DFT results

α-cristobalite SiO2(101) with 4.9 single silanols per nm², etch step (*O)3Si(SH) + HF(g) + H2O(g) → (*O)3SiF + H2O(g) + H2S(g) (HF replacing SH, with H2O as the proton's relay), 1.63 nm² cell; RPBE//r2SCAN+rVV10 (remark: not checked against measurements); co-adsorption energy of both molecules before reaction (negative if bound): -0.81 eV; reaction energy (from the separated reactants to the separated products): -0.94 eV; reaction energy (from the separated reactants to the separated products, at the best site found): -0.95 eV; reaction energy (from the separated reactants to the adsorbed products, before desorption): -1.28 eV; desorption energy of both gaseous products: 0.34 eV